Calculated properties

Ag₅La₂Zn₃ in C2; SOGGA (remark: doubtful: the cell and its end members may not have kept one structure); mixing energy relative to LaZn₄ and LaAg₄ in the Cmcm structure -7.529 meV atom⁻¹